Computed values

Calculations on an O atom (bonded to 2 Ga; 2.79 Å from the defect) at an O vacancy holding one H (charge -1; as H on metal; the missing O was bonded to 2 In, 1 Ga and 1 Zn; nearest metals In at 2.1 Å, Zn at 2.1 Å, Ga at 2.3 Å, In at 2.9 Å and Ga at 3.4 Å) in non-crystalline In–Ga–Zn oxide with [In]:[Ga]:[Zn] = 2:3:1 with HSE06 on r2SCAN geometries (remark: such values missed their lab check; a learned potential made the glass; it may ionize in a larger cell; metals trap two of the electrons, and in HSE06 such forms are almost never as stable as charge +1) yield a ¹⁷O quadrupolar coupling constant C_Q of -5.00 MHz.
With RPBE on r2SCAN geometries, we obtain for Ga on Si's site in MoSi2 (I4/mmm) (remark: not checked against measurements; may not be converged with the cell's size) a solution energy of Ga relative to bulk Ga and bulk Si of 0.55 eV.
Calculations on an O vacancy near the interface of amorphous La2O3 on amorphous SiO2 (3.3 Å into the amorphous SiO2 from interface 2, at a site bonded to 2 Si) with DFT-HSE06 (remark: one site in one model; a metastable level; a nearby site is lower; a lower state of another sort isn't counted; this method missed its lab check) yield a +2/+1 trap level above the valence band edge of amorphous La$_{2}$O$_{3}$ of 1.63 eV, a (+2/+1) charge transition level below the CBM of amorphous La$_{2}$O$_{3}$ of 3.09 eV, a +2/+1 trap level above the valence band edge of amorphous SiO$_{2}$ of 3.83 eV and a (+2/+1) charge transition level below the CBM of amorphous SiO$_{2}$ of 3.65 eV.
Calculations on (001)-oriented tetragonal P4mm BaTiO$_{3}$ sandwiched between SrO-terminated SrRuO$_{3}$(001) (bottom) and Ir(001) (top), with the electrodes shorted (17 cation planes thick, ending in TiO2, cubic perovskite SrRuO3 and fcc Ir strained to fit the film, abrupt single-domain model, polarized away from the top interface, reached by spontaneous reversal from the opposite polarity, at the interface that the polarization points away from) with r2SCAN+rVV10 (remark: not checked against measurements) yield an area-normalised count of contacts from film oxygen to electrode iridium of 12.7 per nm², a minimum d(O–Ir) across the interface (film O, electrode Ir) of 2.04 Å, a mean separation of film O and electrode Ir atoms in contact across the interface of 2.05 Å, an area-normalised count of contacts from film titanium to electrode iridium of 25.4 per nm², a minimum d(Ti–Ir) across the interface (film Ti, electrode Ir) of 2.87 Å and a mean separation of film Ti and electrode Ir atoms in contact across the interface of 2.87 Å.
Calculations on a substitutional Sr impurity at the Y site in YAG (Al$_{5}$Y$_{3}$O$_{12}$) with DFT-HSE06 yield a Sr–O nearest-neighbour bond length for charge +1 of 2.39 Å, a displacement of Sr from the lattice site in charge state +1 of 0.05 Å, a Sr–O nearest-neighbour bond length for charge -1 of 2.43 Å and a displacement of Sr from the lattice site in charge state -1 of 0.00 Å.
With r2SCAN on r2SCAN+rVV10 geometries, we obtain for an O atom (in C4H10O2Sb; bonded to C and Sb) of the adsorbed product of the step O-H* + Sb(OEt)3 → O-Sb(OEt)2* + EtOH on OH-terminated α-cristobalite SiO$_{2}$(101) bearing 4.9 single Si–OH groups per square nanometer (coverage 0.61 per nm²) (remark: the product may have lower forms) a net Bader charge of the oxygen atom in the ground state of -1.19 e.
Calculations on an O atom (bonded to 2 Si at 1.64 to 1.65 Å with an angle of 139°; 2.3 Å from the defect's centre; 2.6 Å into the amorphous SiO2 from the interface at the Ga face (0001) of GaN) at an O vacancy (charge 0; 0.7 Å into the amorphous SiO2 from the interface at the Ga face (0001) of GaN) in a stack of GaN/SiO$_{2}$ heterostructure formed on the polar surfaces of GaN with r2SCAN ΔSCF on HSE06 geometries (remark: atoms' shifts narrowly missed their lab check; one small model of the interface) yield a core-level shift (CLS) of O 1s from its mean binding energy inside the pristine (defect-free) amorphous SiO$_{2}$ of -0.33 eV.
With DFT-PBEsol, we obtain for Y/Au(111) (single adatom) (remark: the same calculation in r2SCAN+rVV10 missed its lab check on metal adatoms) an energy of adsorption from the free atom (negative for stable adsorption) of -5.219 eV.
With DFT-PBEsol, we obtain for a Ga interstitial in bromellite (BeO) (in the lowest form on its migration path) (remark: a rival form or path lies close; not checked against measurements) a lowest principal elastic dipole moment at charge +1 and E$_{F}$ = E$_{v}$ (positive sign: defect expands the lattice) of 16.9 eV, an elastic dipole tensor, middle principal component, q = +1, E$_{F}$ at VBM, positive if the defect expands the lattice of 24.3 eV and a highest elastic dipole principal value for the defect with charge +1, Fermi level at the top of the valence band (expansion positive) of 42.0 eV.
With r2SCAN on HSE06 geometries, we obtain for P on C's site next to vanadium (V, which isn't a vacancy) on Si's site in 4H-SiC (P63mc) (4H polytype, charge 0, spin 1, on the quasi-cubic site of C and the quasi-cubic site of Si, about C3v symmetry, nucleus: Si with 4 C at 1.84 to 1.93 Å, 2.69 Å from the atom with the most spin, mean of 3 alike) an atomic spin population (Voronoi partitioning) of 0.021 electrons.
With transition-state theory on rev-vdW-DF2//r2SCAN+rVV10, we obtain for the reaction NH3(g) → NH2* + H* (dissociative adsorption; NH2 goes to the In rest atom and H to the In adatom) at an adatom and the nearest rest atom (bare In and bare In) on InN (0001) surface, 2×2, In adatoms, otherwise adsorbate-free (1.30 nm² cell) (remark: r2SCAN+rVV10 missed its lab check on barriers; its electronic state is in doubt; the path was followed in a higher electronic state) a common logarithm of the barrier-crossing frequency per free site, in s⁻¹, from the gas at 1 Torr and 400 °C of 1.2, a common logarithm of the barrier-crossing frequency per free site, in s⁻¹, from the gas at 1 Torr and 550 °C of 1.5 and a common logarithm of the barrier-crossing frequency per free site, in s⁻¹, from the gas at 1 Torr and 700 °C of 1.7.
Calculations on a C atom (in C6H17HfN2O; bonded to 3 H and N; one of 2 alike) of the adsorbed product of the step O-Hf(NEtMe)3* + H2O → O-Hf(NEtMe)2(OH)* + HNEtMe (earlier: Hf(NEtMe)4 binds at O-H and loses NEtMe as HNEtMe) on amorphous Ta$_{2}$O$_{5}$ with a surface OH density of 4.7 nm⁻² (coverage 0.79 per nm²) with PBEsol ΔSCF on r2SCAN+rVV10 geometries (remark: not checked against measurements; one small patch, and a learned potential made the glass; the surface is metastable, as it has a lower form; the product may have lower forms) yield a carbon 1s core-electron binding-energy shift relative to C bonded to 3 H and N in gaseous Hf(NEtMe)4, averaged over 4 such atoms of -0.75 eV.
Calculations on Sn/Pd(100) (single adatom) with r2SCAN+rVV10 (remark: this method missed its lab check on metal adatoms; the slab's magnetism may be an artefact) yield an energy of adsorption from the free atom (negative for stable adsorption) of -5.596 eV.
With harmonic transition-state theory on rev-vdW-DF2, we obtain for the reaction Rh(cod)(Cp)* → Rh(cyclo[CCHCHCHCH])(cod)* + H* on Rh(211) precovered with 11.2 H per nm² (1.78 nm² cell, cod: 1,5-cyclooctadiene) (remark: this method missed its lab check on clean surfaces' barriers; an adsorbate's ring lies on the surface, and has nearly left its metal; may be too fast, as any rise to the separated fragments isn't counted) a log10 of the forward rate coefficient in s⁻¹ at 200 °C of 2.3, a log10 of the forward rate coefficient in s⁻¹ at 300 °C of 4.1 and a log10 of the forward rate coefficient in s⁻¹ at 400 °C of 5.4.
With HSE06 on r2SCAN+rVV10 geometries, we obtain for gallium-doped ZrO$_{2}$ in the polar Pca2_1 phase, Ga on 6.25% of cation sites with compensating V_O on 1.56% of O sites (clamped to the polar phase's (111) plane at 0% biaxial strain, in its own lowest orientation, one quasi-random Zr30Ga2O63 cell) (remark: not checked against measurements) a theoretical energy gap (counting any defect levels) of 5.14 eV.
Calculations on a random distribution of Zn on the Al sublattice of Al$_{2}$Cu (I4/mcm) (24.8 per 100 lattice sites, or 37% of the Al sites) with DFT-PBEsol yield a root mean square deviation (RMSD) of atomic positions from the lattice sites of 0.06 Å and a largest principal strain against the perfect crystal at equal volume, in any cell, uncertain by up to 2 points of 2.7 %.